Computed values

At the r²SCAN level, hexagonal NbSi2 (niobium disilicide) (P6_222, No. 180) (C40 phase, pure shear stress on the (0001) plane in the [01-10] direction) shows a bond length d of the most stretched Si–Si pair at a shear strain of 17.5% of 2.704 Å, a bond length d of the most stretched Si–Si pair at a shear strain of 19.7% of 2.727 Å, a bond length d of the most stretched Si–Si pair at a shear strain of 20.4% of 2.759 Å, a bond length d of the most stretched Si–Si pair at a shear strain of 21% of 2.782 Å, a bond length d of the most stretched Si–Si pair at a shear strain of 21.4% of 2.825 Å and a bond length d of the most stretched Si–Si pair at a shear strain of 21.9% of 2.834 Å.